low-density a-InGaZnO4 (ρ = 5.53 g/cm³), Ga atom (bonded to 4 O at 1.81 to 1.89 Å), defect-free, quenched sample 5 | HSE06 on r2SCAN geometries (remark: such values missed their lab check; a learned potential made the glass) | ⁷¹Ga quadrupolar coupling constant C_Q: -15.9 MHz
gas-phase reaction cyclo[CH2CHCHCH2CHCHCHCH] → cyclo[CHCHCHCHCHCHCHCH] + H2 | transition-state theory on CCSD(T)//PBE0-D3(BJ) with Lindemann falloff (remark: the same calculation in ωB97M-V missed its lab check on main-group rates) | log10(k_uni/s⁻¹) at 300 °C, 100 Pa N2 buffer gas: -13.9
TiTaN2 (space group I41/amd), Mo_i diffusion, an ordered alloy | DFT-r2SCAN | Bader charge of Mo in the lowest-energy configuration: 0.38 e | magnetic moment of Mo in the lowest-energy state: 0.0 μ_B | relaxation volume in the lowest-energy state: 24.7 Å³ | shortest Mo-N distance in the lowest-energy state: 2.01 Å | shortest Mo-Ti distance in the lowest-energy state: 2.21 Å | shortest Mo-Ta distance in the lowest-energy state: 2.54 Å
neutral complex [GeF2(OH)2(H2O)2] in water, octahedral, singlet | B3LYP-D4/C-PCM with no outer waters | O-H bond distance (most positive H): 0.973 Å | zero-point energy (ZPE): 213.5 kJ/mol | co-ordination number of the germanium centre: 6
the gas-phase dissociative ionization e⁻ + CH3Cl → CH3⁺ + Cl + 2 e⁻ | CCSD(T)//ωB97X-D3(BJ) | thermodynamic threshold energy at 0 K: 13.30 eV
the gas-phase dissociation MoO(OH)2 → Mo(OH)2 + O | r2SCAN-D4//ωB97X-D3(BJ) (remark: not checked against measurements; a ground state's spin is unsure) | BDE at 0 K: 6.83 eV
alpha-quartz SiO2 (space group P3221), B on Si's site next to a vacancy of O, charge 0, spin 1/2, about C1 symmetry, nucleus: O with 2 Si at 1.61 to 1.62 Å, 1.62 Å from the atom with the most spin, the lower in isotropic coupling's size of 2 such | r2SCAN on HSE06 geometries | electric quadrupole interaction constant eQV_zz/h of O-17: -5.28 MHz | integrated spin magnetization in the atom's Voronoi volume: 0.053 electrons
second transition state in the aqueous cleavage of the Si-O bond of Si(OSiH3)2F-OSiH3 (a cluster model of SiO2) by acid hydrolysis with H3O⁺, 3 further explicit waters, etchant at 1 mol/L, associative path; at this point: Si-O breaks and 2 H transfers | B3LYP-D4/C-PCM | Si–O distance to the leaving group: 2.328 Å | imaginary frequency (absolute value): 200 1/cm
a-HfO2 with an OH site density of 6.7 sites/nm², H2O adsorbed on a full inhibitor layer of trichloro(propyl)silane (bound by Si(nPr)Cl3 + H* → SiC3H7Cl2* + HCl; 2.5 per nm²), 1.19 nm² cell, gas at 10 Pa | transition-state theory on HSE06-D3(BJ)//r2SCAN+rVV10 (remark: r2SCAN+rVV10 missed its lab check on layers' densities and losses; one patch of a glass that a learned potential made) | log10 of the fractional coverage of physisorbed or chemisorbed intact molecules in equilibrium with the gas at 250 °C, not counting reactions: -5.6
IrSi(011) slab with one Sn atom substituted at the Ir site 3.5 Å below its Si-terminated surface, axes b < a < c | rev-vdW-DF2 (remark: this method missed its lab check on pure metals; a whole plane shifted sideways, so it may depend on the slab's size; metastable, as a structure with a displaced host atom lies lower) | Sn-for-Ir substitution energy vs. α-Sn(s) and Ir(s): 2.02 eV
electron-impact cracking of SiF2(OSiH3) gas to SiF(OSiH3)⁺ + F + 2e⁻ | CCSD(T)//ωB97X-D3(BJ) (remark: not checked against measurements) | thermodynamic threshold energy at 0 K: 14.08 eV
bare Ir(111), C atom (bonded to 3 H and N; one of 2 alike) of intact adsorbed HNMe2, coverage 0.98 per nm² | r2SCAN ΔSCF on r2SCAN+rVV10 geometries (remark: its lab check passed, but had no case like this) | C 1s core-level binding energy relative to E_F (calibrated against one experimental peak): 285.38 eV
Pca2₁ HfO2 with 6.25% Si on the cation sites, (001) film at -2% biaxial strain, one quasi-random Hf30Si2O64 cell, uniform polarization reversal through the tetragonal structure | DFT-PBEsol (remark: the same calculation in r2SCAN+rVV10 missed its lab check; the tetragonal structure is distorted; real films switch at far lower fields) | intrinsic coercive field for forward switching, from the steepest slope of the energy path: 16.4 MV/cm | homogeneous-switching coercive field from the path's steepest slope, backward: 14.4 MV/cm
AuAl (space group P21/m), off-center Cl_Au, the 2e Au site whose nearest neighbor is Al at 2.59 Å, cell with β = 92° | RPBE (remark: not checked against measurements) | defect formation energy relative to the lowest-energy Cl site at the Au-rich limit where a native defect becomes spontaneous: 0.15 eV | defect formation energy relative to the lowest-energy Cl site at the Al-rich limit where a native defect becomes spontaneous: 0.15 eV | formation energy above that of the most favorable Cl site, for chemical potentials at the middle of their allowed range: 0.15 eV
bare (0001) β-Si3N4, surface Si atom (bonded to 3 N, and to O of the adsorbate; 0.2 Å below the adsorbate-free surface's top heavy atom) beside reacted acetic acid (split into C2H3O (on N and Si) and OH (on Si)), coverage 0.67 per nm² | r2SCAN ΔSCF on r2SCAN+rVV10 geometries (remark: its lab check passed, but had no case like this; the surface is metastable, as it has a lower form; other products may be lower) | Si 2p3/2 core ionization energy (relative to the vacuum level of the surface with no adsorbate, calibrated using one experimental peak): 107.89 eV | XPS chemical shift of Si 2p3/2 from the substrate component: 1.08 eV | initial-state Si 2p3/2 chemical shift referenced to the substrate signal: 0.81 eV | Si 2p3/2 XPS shift due to final-state effects, measured from the substrate's own peak: 0.27 eV
I in place of one Ta atom 2.2 Å below the Ta(110) surface | r2SCAN+rVV10 on rescaled rev-vdW-DF2 geometries (remark: the same calculation in rev-vdW-DF2 missed its lab check on pure metals) | I_Ta defect formation energy with chemical potentials fixed by gas-phase HI minus ½ H2 for I and the elemental solid for Ta: 2.42 eV | segregation energy ΔE_seg referenced to a like site 4.6 Å beneath the surface (negative values favour this site): 0.62 eV
hydroxylated m-ZrO2(-111) slab carrying 4.5 bridging OH per nm², reaction SiMe3(NMe2) → SiMe3* + NMe2* (SiMe3(NMe2) = (dimethylamino)trimethylsilane), 1.33 nm² cell | ωB97M-V//r2SCAN+rVV10 (remark: not checked against measurements) | reaction energy from the separated reactants to the adsorbed products, with the surface annealed: -0.90 eV
Si(111) with one H bonded to every outermost Si atom, etch step (*Si)3SiH + HBr(g) → (*Si)2SiHBr + *SiH (HBr breaking the Si-Si back bond), 1.15 nm² cell | r2SCAN+rVV10 (remark: this method missed its lab check on barriers) | intrinsic barrier from the adsorbed state: 1.55 eV | saddle-point energy relative to the separated reactants: 1.42 eV | E_a,rev: 1.45 eV | overall barrier (largest rise from any state to a later one): 1.55 eV
HCl(ads) → Cl(ads) + H(ads) on Mo(110) with 5.3 Cl atoms per nm² preadsorbed, 1.12 nm² cell | rev-vdW-DF2 (remark: the saddle is mainly another motion than the bond's breaking) | r(Cl···H) of the scissile bond in the transition structure: 1.32 Å | ν_imag of the transition state (magnitude, slab frozen): 239 1/cm | Q_ads^TS (Bader, net): -0.02 e | ΔE_ZPE‡ for the forward reaction: -0.03 eV
gas-phase reaction SeFCl → SeCl + F | a collision-limit estimate on ωB97M-V//PBE0-D3(BJ) (remark: not checked against measurements) | upper limit of log10 k∞ (k∞ in s⁻¹) at 200 °C: -20.1 | upper limit of log10 k∞ (k∞ in s⁻¹) at 300 °C: -13.8 | upper limit of log10 k∞ (k∞ in s⁻¹) at 400 °C: -9.4
GaAs, C_i defect, charge +1, spin 1/2, about C2v symmetry, nucleus: As with 1 C at 1.92 Å and 3 Ga at 2.46 to 2.61 Å, 1.92 Å from the atom with the most spin, mean of 2 alike | DFT-HSE06 | eQV_zz/h at the ⁷⁵As nucleus: 89.4 MHz | EFG asymmetry parameter η: 0.45 | integrated spin magnetization in the atom's Voronoi volume: 0.007 electrons | integrated s spin density inside the atomic PAW sphere: -0.002 electrons | atomic p spin population ρ_p (PAW sphere): -0.015 electrons | N_d↑ − N_d↓ in the atom's PAW sphere: 0.010 electrons
V_O–H complex near the a-SiO2/a-InGaZnO4 interface, model 2, 0.5 Å into the amorphous SiO2 from interface 2 | HISS (remark: one site in one model; not checked against measurements) | energy released on binding a free H atom, with the defect in charge state +1 both before and after: 4.11 eV
gadolinium-doped wurtzite Ga0.75Sc0.25N (12.5% of cation sites), stress-free, one quasi-random Ga30Sc12Gd6N48 cell | DFT-r2SCAN (remark: not checked against measurements) | electromechanical coupling coefficient k_t²: 12.7 %
wet-etch step in which aqueous OH⁻ cleaves the SiC or SiCO model cluster Si(OH)F2-CH2SiH3 at the Si-C bond, 3 further explicit waters, etchant at 1 mol/L, associative path | ωB97M-V/C-PCM//B3LYP-D4 (remark: this method missed its lab check) | ΔG of the reactant complex vs. separated reactants (25 °C): -32.5 kJ/mol | Gibbs free energy of the first transition state (Si-O bond formation and 2 H transfers) relative to the separated reactants at 25 °C: 21.8 kJ/mol | free energy ΔG of the reaction intermediate referenced to infinitely separated reactants (adduct, 25 °C): -43.6 kJ/mol | ΔG(isolated reactants → transition state 2) for Si–C cleavage accompanied by H transfer at 25 °C: 79.5 kJ/mol | ΔG(separated reactants → product complex) at 25 °C: -115.2 kJ/mol